Computed values

TlCrW<sub>2</sub>O<sub>8</sub> [P-3m1] | PBE+U | volume: 18.5 Å³ per atom